Task: estimate the HSE03+SOC result for tetragonal CuSr2LiO4 (space group P4/mmm).
Answer: computed minimum direct band gap 2.274 eV, hole eff. mass (directional harmonic avg.) 1.012 m0, isotropic shear modulus μ (Hill approximation) 53.53 GPa, E_VRH 136.3 GPa, elastic modulus C11 255.2 GPa and elastic modulus C12 30.10 GPa

Q: What does LDA give for trigonal ordered Ge0.25Si0.75 (space group P-3m1)?
A: The lowest optical-branch frequency at the BZ center (negative for an imaginary mode) is 66.33 cm⁻¹.

Q: What does LDA give for monoclinic PtZrS4 (space group Cm)?
A: The average DOS within approximately ±0.2 eV of the Fermi level is 0.364 states/eV per atom.

Q: What does PBEsol give for monoclinic ordered Zn0.5Cd0.25Hg0.25S0.75Se0.25 (space group Pm) (+2.4% biaxial strain in (001), no Poisson relaxation)?
A: The total energy per atom referenced to zero strain is 11.40 meV/atom and the mean biaxial stress (tension positive) is 3.188 GPa.

Q: What does SCAN+rVV10 give for tetragonal SnBaLi2O4 (space group I-42m)?
A: The cell volume per atom is 13.8 Å³/atom.

Task: estimate the HSE06 result for orthorhombic ordered Sc2Sn0.5Si0.5O2 (space group Cmmm).
Answer: cell volume per atom 16.4 Å³/atom

Q: What does r²SCAN give for trigonal Zn2Cu2Ca3P4 (space group P-3m1) ([0001] axis strained uniaxially by -3%)?
A: The lowest optical-branch frequency at the BZ center (negative for an imaginary mode) is 63.80 cm⁻¹.

Task: estimate the r²SCAN result for Mg3Zn3S2Te3Se (space group Cm) (+2% uniaxial strain along [010]).
Answer: distance from magnesium to the furthest atom in its first coordination sphere 2.788 Å and ⟨ε_⊥⟩ -0.630 %

Q: What does optPBE-vdW give for monoclinic ordered BeZn0.5Cd0.5Se2 (space group Pm)?
A: The enthalpy of formation is -0.72 eV atom⁻¹.

Q: What does HSE12s give for monoclinic Pt3CoFe2 (space group P2/m)?
A: The computed band gap is 0.00 eV.

Task: estimate the PBEsol result for trigonal ordered CdSn2Se2.5Te0.5 (space group P3m1).
Answer: average DOS within approximately ±0.4 eV of the Fermi level 0.138 states/eV per atom

Task: estimate the SevenNet-l3i5 (machine-learned potential) result for monoclinic BiMn2Se (space group C2/m).
Answer: maximum phonon frequency at Γ (simulation cell) 172.4 cm⁻¹